We ran HSE06 on Ga5N2P3 [#44] and found that its unit-cell edge length a is 3.583 Å, its unit cell dimension b is 18.24 Å, its unit cell dimension c is 4.991 Å, its density is 4.781 g/cm3, its mean NN distance is 2.106 Å and its min. internuclear distance is 1.975 Å.

When Ir2CaSiGe [#107] is calculated with PBEsol, the average DOS within approximately ±0.2 eV of the Fermi level is 0.281 states/eV per atom.

When Mo10Si5P [#5] is calculated with r2SCAN+D3(BJ)-ATM, the average DOS within approximately ±0.4 eV of the Fermi level is 0.670 states/eV per atom.

We ran PBEsol+SOC on CuPd3Fe [#63] and found that its average DOS within approximately ±0.2 eV of the Fermi level is 0.572 states/eV per atom, its maximum site-projected spin moment is 3.169 μ_B and its max. abs. orbital moment on a single atom is 0.067 μ_B.

When TiRuCoGe [F-43m] is calculated with PBEsol (remark: without LO-TO splitting), the highest optical phonon frequency at Γ is 249 cm-1.

When Sb-site As (site 3 of 3) in Ga3PSb2 [#25] (site fraction 1/8) is calculated with r2SCAN, the unit-cell edge length a is 4.148 Å, the unit cell dimension b is 12.45 Å, the unit cell dimension c is 5.861 Å, the average distance from the dopant site to its 4 nearest neighbors is 2.499 Å and the ΔV_atom/V_atom is -1.864 %.

When S-site As (site 2 of 7) in Sn3TiS7Te [#156] (site fraction 1/21) is calculated with r2SCAN+D3(BJ), the unit-cell edge length a is 3.654 Å, the unit cell dimension c is 23.98 Å, the average distance from the dopant site to its 3 nearest neighbors is 2.661 Å and the ΔV_atom/V_atom is -0.265 %.

When AgBaI3(001) [#12] (t_film = 20.3 Å) is calculated with HSE06, the computed minimum direct band gap is 3.707 eV.

When ordered Sc0.5In0.5N [#26] is calculated with r2SCAN, the θD from the mean sound velocity is 409.5 K.

We ran LAK on a neutral H interstitial in MnRbO6I [#149] (27-atom host supercell, chemical potentials taken from the elemental phases) (remark: doubtful: it includes the strain energy of another functional's geometry) and found that its formation enthalpy is 0.14 eV.

We ran optB88-vdW on a neutral N interstitial in TiHf2Ge2 [#127] (30-atom host supercell, chemical potentials taken from the elemental phases) and found that its formation enthalpy is -3.58 eV.

We ran PBEsol on PtTi [#62] and found that its ΔEf is -0.93 eV atom⁻¹.

We ran PBEsol on SrBa2B2O6 [#12] and found that its CBM effective mass is 0.61 m_e.

When MoTa(110) [#139] (t_film = 4.8 Å) is calculated with HSE06, the computed energy band gap is 0.00 eV.

When Ge-site Sn in FeGe2 [#140] (site fraction 1/16) is calculated with PBEsol, the average DOS within approximately ±0.4 eV of the Fermi level is 0.569 states/eV per atom, the degree of spin polarisation around EF is -31.01 %, the net magnetic moment of the simulation cell (spin only) is 8.458 μ_B and the maximum site-projected spin moment is 1.230 μ_B.

We ran TASK on AlNi2Hf2Sb [#122] (remark: doubtful) and found that its CBM effective mass is 0.55 m_e.